Simulation summary

CdBr2 in P-3m1 / HSE06@PBE / theoretical min. direct gap: 3.890 eV [experimental value: CdBr2 (R-3m): band gap = 4.5 eV]
Pb2TiSnO6 in P4/mmm / AM05 / direction-averaged hole mass mh (harmonic mean): 0.471 m_e